First-principles data

1. Mg at the (11-24)[1-100] symmetric tilt grain boundary in hcp Ru, one solute atom per 0.65 nm²: PBEsol (remark: the same calculation in r2SCAN missed its lab check) energy change on moving the solute from a substitutional site in bulk Ru to the most stable segregation site -1.09 eV
2. Cr at the Ru(0001)/TiN(111) coincidence interface with Ti-terminated TiN, one solute atom per 1.01 nm², matched at 16:13 surface cells, rotated by 13.9°, TiN strained by 0.3% and 0.3%: RPBE (remark: not checked against measurements; an idealized interface, with no sites tried inside the TiN) energy change on moving the solute from a substitutional site in bulk Ru to the most stable segregation site -0.07 eV